## Al₄BP₅ in R3m, #160
LAK results
theoretical band gap: 1.69 eV

## La₃In₂ in Immm, #71, -3.6% biaxial strain parallel to (010), zero out-of-plane strain
PET-OMAD-S (machine-learned potential) results
lowest zone-centre optic mode frequency (negative when imaginary): -33.29 cm-1

## Ag3PO4 in I-42m
r2SCAN results
remark: doubtful
ε_∞ (isotropic average): 3.986
long-wavelength index of refraction (isotropic average): 1.996
measured: Ag3PO4 (cubic H2_1, P-43n): refractive index = 1.975 (at 589 nm)

## ordered Cd₀.₄Zn₀.₆S in I4̄m2, #119
r2SCAN results
volume per atom: 21.7 Å³ per atom

## Fe₂AsPTe₂ in P1̄, #2
PBEsol results
CBM effective mass: 0.98 m_e

## RbAgH₃ in I4/mmm, #139
PBEsol results
lowest zone-centre optic mode frequency (negative when imaginary): 58.81 cm-1

## CdSb₂ in I4₁22, #98
PET-OMAD-S (machine-learned potential) results
formation enthalpy: 0.03 eV atom⁻¹

## KZrSbO5 in C2/c
PBEsol results
CBM effective mass: 0.49 m_e

## Ca₂PdNiZn in Imm2, #44, +3% biaxial strain parallel to (001), zero out-of-plane strain
PBEsol results
remark: without LO-TO splitting
highest phonon wavenumber at q = 0 (without LO–TO splitting): 196 cm-1

## Y₂CuAl₃ in P3m1, #156
HSEsol results
theoretical band gap: 0.00 eV

## LuInB₂O₆ in R3̄, #148
r2SCAN results
harmonic mean of the directional hole effective masses: 1.520 m_e
isotropic shear modulus μ (Hill approximation): 72.73 GPa
isotropic Young's modulus in the Voigt–Reuss–Hill (VRH) scheme: 190.3 GPa
largest normal-mode wavenumber at the simulation cell's Brillouin-zone center: 1227 cm-1
LuBO₃–InBO₃ mixing energy (R3̄c endmembers as reference): -0.252 meV atom⁻¹
polycrystalline Poisson's ratio ν (Hill average): 0.308

## MnBi₂O₆ in P3̄1m, #162
HSE06 results
remark: not the ground state; doubtful
formation enthalpy: -0.92 eV atom⁻¹

## low-pressure magnesium boron nitride, -3% biaxial strain parallel to (0001), zero out-of-plane strain
HSE06 results
theoretical band gap: 2.90 eV

## CaAuAg₃ in I4mm, #107
r2SCAN results
ρ_calc: 8.677 g/cm3
⟨d_NN⟩: 2.810 Å
unit cell dimension a: 4.025 Å
lattice constant c: 13.25 Å
average distance from the Ag site to its first coordination shell: 2.817 Å

## GaAlNP in R3m, #160, at p = 4 GPa
PBEsol results
remark: without LO-TO splitting
highest phonon wavenumber at q = 0 (without LO–TO splitting): 687 cm-1

## Zn₃Se₂Te in Imm2, #44, +1.5% biaxial strain parallel to (001)
HSE06 results
theoretical smallest valence-to-conduction band gap at the same k-point: 2.070 eV

## CoPd₂Si₆ in P3̄m1, #164
PET-OMat-S (machine-learned potential) results
remark: doubtful: it relaxed to a cell whose proportions differ from the given one's by over 8%
volume per atom: 15.0 Å³ per atom

## MgCu2SnS4 in P-42m, on the lattice of MgCu2SnSe4
MS-PBEl results
theoretical band gap: 0.00 eV
measured: unstrained MgCu2SnS4 (I-42m): band gap = 1.6 eV

## Cd₂HfSnO₆ in R3, #146, -1.5% biaxial strain parallel to (0001)
GLLB-SC results
theoretical band gap: 4.10 eV

## Sr₂ZnAsSb in P2₁/m, #11
rev-vdW-DF2 results
harmonic mean of the directional hole effective masses: 0.122 m_e

## Rb₂SBr₆ in Fm3̄m, #225
PET-OMat-S (machine-learned potential) results
bulk modulus B: 11 GPa

## In2Al2PAs3 in P3m1, -1.2% biaxial strain in the (10-10) plane
PET-MAD-S 1.6 (machine-learned potential) results
strain energy per atom: 2.642 meV atom⁻¹
mean in-plane stress (negative in compression): -1.488 GPa

## LaScO3 in P-6m2
PET-OMat-S+D3(BJ) (machine-learned potential) results
isotropic shear modulus μ (Hill approximation): 35.54 GPa
isotropic Young's modulus in the Voigt–Reuss–Hill (VRH) scheme: 96.31 GPa
elastic stiffness constant C11: 151.0 GPa
elastic stiffness constant C12: 100.3 GPa
elastic stiffness constant C13: 47.39 GPa
elastic stiffness constant C33: 326.2 GPa

## monoclinic NbTe2 in C2/m
SCAN+rVV10 results
D(E) averaged from about 0.4 eV below to about 0.4 eV above E_F: 0.373 states/eV per atom

## alpha-Ta2C in P-3m1
WC results
D(E) averaged from about 0.2 eV below to about 0.2 eV above E_F: 0.246 states/eV per atom

## Ti₃TaNb₂W₃Al₃ in Imm2, #44
r2SCAN results
remark: without LO-TO splitting
highest phonon wavenumber at q = 0 (without LO–TO splitting): 345 cm-1

## NaLiCdI4 in P2/m
LDA results
remark: doubtful
harmonic mean of the directional hole effective masses: 0.950 m_e

## Al₃NPSb in P3m1, #156, at the lattice parameters of Ga₃NPSb
HISS results
theoretical band gap: 0.00 eV

## ordered Ba₀.₅Sr₀.₅Te in R3m, #160
r2SCAN results
theoretical band gap: 2.09 eV

## Ti₅Mo₃ in Im3̄m, #229
r²SCAN-L results
D(E) averaged from about 0.2 eV below to about 0.2 eV above E_F: 1.665 states/eV per atom

## Ag₂CdSiSe₃Te in Cm, #8, +1.5% biaxial strain parallel to (100)
r2SCAN results
volume per atom: 27.5 Å³ per atom

## AgCu₂SbTe₄ in I4̄2m, #121, +1.5% biaxial strain parallel to (110), zero out-of-plane strain
PBEsol results
D(E) averaged from about 0.2 eV below to about 0.2 eV above E_F: 0.316 states/eV per atom
strain energy per atom: 4.771 meV atom⁻¹
mean in-plane stress (negative in compression): 1.693 GPa